When tricarbonyl(1,3-cyclohexadiene)ruthenium adsorbed on Mo(110), with half a layer of O in threefold hollows (2×1) (non-dissociative adsorption, θ = 0.89 nm⁻²) is calculated with r2SCAN+rVV10 (remark: not checked against measurements; at best metastable, as a reacted form is lower in r2SCAN+rVV10), the adsorption energy (negative if bound) is -1.69 eV.
We ran transition-state theory on optB88-vdW//r2SCAN+rVV10 on HfCl4 adsorbed on a full inhibitor layer of trimethoxy(propyl)silane (bound by Si(nPr)(OMe)3 → SiC6H15O3* + ½ H2; 1.9 per nm²), less one molecule per cell, on Ru (0001), bare (1.57 nm² supercell, gas pressure 10 Pa) (remark: not checked against measurements; with estimated vibrations) and found that its log10 of the equilibrium fractional coverage by the intact molecule, ignoring reactions (250 °C) is 0.0.
When a Mo(Ga) center in CuAu-ordered GaAlAs2 (chemically ordered alloy, growth conditions giving the lowest formation energy, Δμ(Mo) = -0.36 eV, Δμ(Ga) = -0.65 eV with respect to elemental Mo and Ga) is calculated with r2SCAN with HSE06 band edges (remark: not checked against measurements), the formation energy with Fermi level in mid gap is 2.42 eV.
When tetrakis(ethylmethylamido)hafnium adsorbed on native copper oxide modeled as Cu2O(100) with 5.6 bridging OH nm⁻² (surface cell area 1.43 nm²) is calculated with r2SCAN+rVV10, the change in the cell's dipole moment on adsorption (positive if its positive end points outward) is 0.08 e Å, the zero-point correction to the adsorption energy is 0.05 eV and the harmonic entropy of adsorption (250 °C, 1 bar) is -266 J/(mol K).
We ran rev-vdW-DF2 on c-C(CH)CHCHCHCH/Ir(111) and found that its shortest bond from adsorbate C to surface Ir is 2.00 Å and its longest C-C bond length within the adsorbate is 1.49 Å.
We ran RPBE//rev-vdW-DF2 on the reaction SiF3I* → SiF2I* + F* on Si-terminated IrSi(011) (axes b < a < c) (remark: not checked against measurements) and found that its reaction energy (each species adsorbed separately) is -1.36 eV.
When the Si adatom on TiSi(110) (FeB prototype, Si-terminated) (top atoms rearranged into the most stable geometry found in the bulk-terminated surface cell) is calculated with RPBE (remark: the same calculation in r2SCAN missed its lab check on pure metals' adatoms; uses lower magnetic states in which it wasn't relaxed; this form of the face wouldn't be stable in equilibrium), the migration barrier (along [001]) is 0.60 eV and the activation energy of diffusion, formation plus migration (along [001], stoichiometric crystal at 300 °C) is 1.02 eV.
When the reaction O-SiMe3* + SiCl4 → O-SiCl3* + SiMe3Cl (inhibitor's displacement; following O-H* + SiMe3(NMe2) → O-SiMe3* + HNMe2; the grafted Si is bonded to one O of the surface) on α-cristobalite SiO2(101) terminated by 4.9 non-geminal single silanol groups per nm² (1.63 nm² supercell) is calculated with transition-state theory on r2SCAN+rVV10 (remark: not checked against measurements), the log10 of the rate constant of crossing the barrier in s⁻¹ (from the adsorbed state, 300 °C) is -14.5 and the log10 of the rate constant of crossing the barrier in s⁻¹ (from the adsorbed state, 400 °C) is -10.8.
We ran r2SCAN on a water molecule taken up intact or as two OH groups by a loosely packed amorphous InGaZnO4 network of density 5.53 g/cm³ (at a site beside a void where it rests at charge 0 as two hydroxyls, with O bonded to Ga at 1.87 Å, Zn at 1.94 Å, and O bonded to Zn at 2.02 Å, Zn at 2.02 Å, In at 2.42 Å, Fermi level at the conduction band minimum, against water vapour) (remark: a learned potential made the glass; not checked against measurements, and a related check on crystals missed; without dispersion; one site in one model) and found that its formation energy (charge 0) is -1.51 eV.
We ran r2SCAN + a Boltzmann size-effect model on AuCu3-type YSn3 (single-crystalline, (110) top surface, I ∥ [001], specularity parameter p = 0 at all surfaces) (remark: not checked against measurements; its bulk resistivity comes from a calculation that missed its lab check; the phonons aren't converged) and found that its thin-film resistivity at 295 K (5 nm thick) is 37.6 μΩ cm, its thin-film resistivity at 295 K (10 nm thick) is 32.6 μΩ cm and its thin-film resistivity at 295 K (20 nm thick) is 30.2 μΩ cm.
When monolayer In2S3 in the α-In2Se3 structure (at +1% biaxial strain, in a form with sixfold metals and the middle anion moved towards a lower metal, on the polar form's lattice) is calculated with r2SCAN+rVV10 (remark: not checked against measurements), the energy relative to the polar form is 2.90 meV per 5-atom cell.
When a Zn atom (bonded to 5 O at 1.96 to 2.35 Å) in amorphous In-Zn oxide (In:Zn = 2:1) (defect-free, quenched sample 2) is calculated with HSE06 on r2SCAN geometries (remark: such values missed their lab check; a learned potential made the glass), the quadrupole coupling C_Q of ⁶⁷Zn is 12.0 MHz.
When Ca:HfO2 in the antipolar Pbca phase, 3.12 cation% Ca, with compensating V_O on 1.56% of O sites (-2% biaxial strain relative to the polar phase's (001) plane, lowest-energy orientation for this phase, one Hf31CaO63 SQS cell) is calculated with PBEsol (remark: not checked against measurements), the theoretical band gap (counting any defect levels) is 3.92 eV.
When an Al(i) center in diamond (C) (charge state -1) is calculated with PBEsol (remark: from a small supercell, whose images affect the defect strongly), the distance from Al to C (the nearest C) is 1.77 Å, the stretching force constant between Al and C (the nearest C) is 27.1 eV/Å², the distance from Al to C (the 2nd nearest C) is 1.86 Å, the stretching force constant between Al and C (the 2nd nearest C) is 14.5 eV/Å², the distance from Al to C (the 3rd nearest C) is 1.86 Å and the stretching force constant between Al and C (the 3rd nearest C) is 16.2 eV/Å².
We ran B2GP-PLYP-D3(BJ)//ωB97X-D3(BJ) on the gas-phase dissociation TeO2Br → TeOBr + O (remark: not checked against measurements) and found that its bond dissociation energy at 0 K is 2.35 eV.
We ran r2SCAN on HSE06 geometries on the Al(Si)–Co(i) pair in Si (charge 0, spin 1, about C3v symmetry, nucleus: Si with 4 Si at 2.35 to 2.36 Å, 4.53 Å from the atom with the most spin, mean of 3 alike) and found that its net spin on the atom (in its Voronoi cell) is 0.006 electrons.